First-principles data

low-cristobalite SiO₂(101) (single-silanol coverage: 4.9 nm⁻²), band of the O-H stretch of weakly hydrogen-bonded OH bonded to Si (the lower in wavenumber of 2 such; one mode per cell) at the reacting site after the step O-Ru(C5H5)* + H2O + H2O → O-Ru(OH)* + CpH + H2O (earlier: RuCp2 binds at O-H and loses Cp as CpH), 1.6 nm² supercell by r2SCAN+rVV10 (remark: not checked against measurements; the product may have lower forms) -> IR intensity per cell from the dynamic dipole normal to the surface 0.7 km/mol